## zinc-blende AlAs (F-43m), Al-site Rh (RhAl)
HSE06 results
nearest-neighbor Rh-As distance (charge state 0): 2.38 Å
displacement of Rh from the lattice site in charge state 0: 0.26 Å
nearest-neighbor Rh-As distance (charge state -1): 2.44 Å
displacement of Rh from the lattice site in charge state -1: 0.03 Å
nearest-neighbor Rh-As distance (charge state -2): 2.41 Å
displacement of Rh from the lattice site in charge state -2: 0.24 Å